DFT results

## K2TiFeO6 (P4mm, #99), neutral vacant Fe site (VFe), calculated in a cell of 40 atoms
r²SCAN results
largest spin moment on one atom: 2.442 μB

## NiCuF6 (11-20) (R-3, #148), 7.3 Å thin film
r²SCAN results
remark: doubtful
largest spin moment on one atom: 2.027 μB

## CuBiMo2O8 (P1), neutral Bi interstitial, 36-atom cell
r²SCAN results
remark: doubtful
largest spin moment on one atom: 0.484 μB

## Rb2NaMnF6, slab cut parallel to the (100) plane, approx. thickness 12 Å, H instead of the outermost F
r²SCAN results
remark: doubtful: the result may have an error that comes from the set-up or the analysis
largest spin moment on one atom: 3.458 μB

## CuHgF5 (P-1, #2)
v2-sregTM results
largest spin moment on one atom: 1.011 μB

## RbEuS2 (11-20) (R-3m, #166), 4.1 Å thin film
HISS results
remark: doubtful: the result may have an error that comes from the set-up or the analysis
largest spin moment on one atom: 6.065 μB

## FrCdCl3 (Pm-3m, #221), Li-on-Cd substitution (LiCd), sublattice concentration 1/8
r²SCAN results
largest spin moment on one atom: 0.047 μB

## K2BaMnV2O8 (P-3m1, #164)
PBEsol results
largest spin moment on one atom: 4.128 μB

## Ga2Al4As5Sb (R3, #146), Ge-on-Al substitution (GeAl) (next to 4 As), sublattice concentration 1/16
CAM-B3LYP results
largest spin moment on one atom: 0.096 μB

## Mg2NiO3 (P-3m1), (11-20) surface, 4.5 Å film
PBEsol results
largest spin moment on one atom: 1.126 μB

## orthorhombic perovskite NaCoF3 (100), 5.6 Å thin film
PBEsol+U results
remark: not the ground state
largest spin moment on one atom: 2.731 μB

## CrGaSe3 (P2_1/m, #11), isolated sheet, thickness 1 layer
HSE06 results
largest spin moment on one atom: 3.143 μB